Calculated properties

At the r2SCAN level, a small electron polaron in tetragonal Li$_{2}$CaGeO$_{4}$ in I$\bar{4}$2m shows a stabilisation energy of the self-trapped state of 0.06 eV, an E$_{c}$ − E$_{t}$ of 2.30 eV and a lattice distortion energy of 2.24 eV.